DFT results

compound, symmetry, theory, remark, K/μ, longitudinal sound velocity [km/s], speed of sound (transverse waves) [km/s], mean sound speed [km/s], T_Debye [K], minimum lattice thermal conductivity [W/(m K)], lab value
orthorhombic CoB, Pnma, r2SCAN meta-GGA, -, 1.98, 8.44, 4.64, 5.17, 785, 2.6, "Debye temperature = 696 K (calorimetric, low-temperature specific heat)"
monoclinic C₂H₁₀Ce₂F₁₀N₂, C2/c, r2SCAN+rVV10, -, 2.57, 4.85, 2.45, 2.75, 390, 1.2, -
orthorhombic SnZrCuS₄, Imma, r2SCAN meta-GGA, "metallic, and in good metals electrons carry most of the heat", 2.22, 5.08, 2.69, 3.01, 324, 0.76, -
Cs6NpO6, R-3, r2SCAN meta-GGA, -, 1.72, 2.73, 1.56, 1.74, 177, 0.38, -
CaY2In9, P4/mmm, r2SCAN meta-GGA, "metallic, and in good metals electrons carry most of the heat", 1.98, 3.59, 1.97, 2.19, 224, 0.49, -
tetragonal Mg₃Sc₄, I4/mmm, r2SCAN meta-GGA, "metallic, and in good metals electrons carry most of the heat", 1.52, 6.11, 3.62, 4.01, 414, 0.90, -
tetragonal AuWTi₂, P4/mmm, r2SCAN meta-GGA, "metallic, and in good metals electrons carry most of the heat", 3.25, 4.54, 2.12, 2.39, 280, 0.76, -
monoclinic HfCu₂Te₂Se, C2/m, r2SCAN meta-GGA, -, 1.88, 3.34, 1.86, 2.07, 214, 0.47, -
monoclinic Sn₃CaS₄, Pm, r2SCAN+rVV10, -, 2.08, 3.99, 2.16, 2.41, 249, 0.56, -
cubic AlCuBa, P2₁3, r2SCAN meta-GGA, "metallic, and in good metals electrons carry most of the heat", 2.18, 3.80, 2.03, 2.26, 226, 0.49, -
Ir5PtAl6, Cmmm, r2SCAN meta-GGA, "metallic, and in good metals electrons carry most of the heat", 2.09, 5.43, 2.93, 3.27, 408, 1.1, -
cubic Al₁₆Fe₇Zr₆, Fm3̄m, r2SCAN meta-GGA, "metallic, and in good metals electrons carry most of the heat", 1.50, 6.75, 4.01, 4.44, 531, 1.3, -
tetragonal Ga₄AgCu, P4/mmm, r2SCAN meta-GGA, "metallic, and in good metals electrons carry most of the heat", 2.85, 4.00, 1.96, 2.20, 252, 0.65, -
tetragonal ZnMoZr₂, P4/mmm, r2SCAN meta-GGA, "metallic, and in good metals electrons carry most of the heat", 3.68, 4.68, 2.09, 2.36, 265, 0.70, -
MgPt6Bi, P4/mmm, r2SCAN meta-GGA, "metallic, and in good metals electrons carry most of the heat", 3.28, 3.93, 1.83, 2.06, 242, 0.66, -
Y3Ag4Si4, Immm, r2SCAN meta-GGA, "metallic, and in good metals electrons carry most of the heat", 1.61, 5.41, 3.16, 3.50, 389, 0.91, -